First-principles data

With GGA-PBEsol, we obtain for the neutral V_{Zn} defect in ZnMg4O5 (R-3m) (periodic cell with 40 atoms) a total spin magnetic moment of the cell of 1.998 μ_B and a maximum local spin moment of 0.202 μ_B.

With GGA-PBE, we obtain for a neutral Cl vacancy (2-fold site) in ZrCl4 (P2/c) (30-atom cell) a total spin magnetic moment of the cell of 1 μ_B and a maximum local spin moment of 0.316 μ_B.

With r2SCAN+rVV10, we obtain for the neutral V_{P} defect in KSbP2S7 (C2) (periodic cell with 33 atoms) a total spin magnetic moment of the cell of 1 μ_B and a maximum local spin moment of 0.211 μ_B.

With GGA-PBE, we obtain for Sb substituting for Zr in HfZrO4 (P-4m2) (1 in 4) a total spin magnetic moment of the cell of 0.999 μ_B and a maximum local spin moment of 0.241 μ_B.

Calculations on FeGa7Se8 (Cm) (middle dopant–dopant configuration) with PBE+D3(BJ) (remark: doubtful: the moment doesn't fit the electron count, so bands are partly filled on this k-mesh) yield a total spin magnetic moment of the cell of 6.885 μ_B and a maximum local spin moment of 2.965 μ_B.

Calculations on a neutral Zn vacancy (site 4 of 6) in Zn6SSe5 (P1) (24-atom cell) with GGA-PBEsol (remark: doubtful: the moment doesn't fit the electron count, so bands are partly filled on this k-mesh) yield a total spin magnetic moment of the cell of 0.500 μ_B and a maximum local spin moment of 0.088 μ_B.

With r²SCAN, we obtain for the La_{Zr} defect in anatase-type ZrO2 (I4_1/amd) (substitution level 1/18) a total spin magnetic moment of the cell of 1 μ_B and a maximum local spin moment of 0.119 μ_B.

With r²SCAN, we obtain for the neutral V_{Ga} defect (site 5 of 5) in Ga5InN6 (P3m1) (periodic cell with 36 atoms) a total spin magnetic moment of the cell of 3 μ_B and a maximum local spin moment of 0.281 μ_B.

Calculations on the neutral H_{i} defect in Be4TeO7 (F-43m) (periodic cell with 48 atoms) with GGA-PBE (remark: doubtful) yield a total spin magnetic moment of the cell of 0.407 μ_B and a maximum local spin moment of 0.079 μ_B.

Calculations on the Al_{Si} defect (site 1 of 2) in SnHfSi2O8 (I-4m2) (substitution level 1/6) with GGA-PBEsol (remark: doubtful) yield a total spin magnetic moment of the cell of 0.488 μ_B and a maximum local spin moment of 0.039 μ_B.

With WC, we obtain for the Pb_{Ga} defect in cubic GaP (substitution level 1/16) (remark: doubtful) a total spin magnetic moment of the cell of 0.001 μ_B and a maximum local spin moment of 0.000 μ_B.

Calculations on the neutral V_{Ga} defect in a sheet of GaTe (in-plane strain ε_xx = ε_yy = +2.4%, 36 atoms per cell) with GGA-PBE yield a total spin magnetic moment of the cell of 1 μ_B and a maximum local spin moment of 0.120 μ_B.

With r²SCAN, we obtain for the Se_{Sb} defect in Al4P2AsSb (R3m) (substitution level 1/4) (remark: doubtful) a total spin magnetic moment of the cell of 0.210 μ_B and a maximum local spin moment of 0.015 μ_B.

With GGA-PBE, we obtain for C substituting for N in BaSrNBr (R3m) (1 in 7) a total spin magnetic moment of the cell of 0.999 μ_B and a maximum local spin moment of 0.311 μ_B.

Calculations on the neutral V_{Zn} defect in ZnCdMg2O4 (P3m1) (periodic cell with 32 atoms) with GGA-PBEsol yield a total spin magnetic moment of the cell of 2.002 μ_B and a maximum local spin moment of 0.341 μ_B.

Calculations on the neutral V_{Na} defect in Suzuki-type MnNa6Cl8 (periodic cell with 30 atoms) with GGA-PBEsol yield a total spin magnetic moment of the cell of 9 μ_B and a maximum local spin moment of 3.861 μ_B.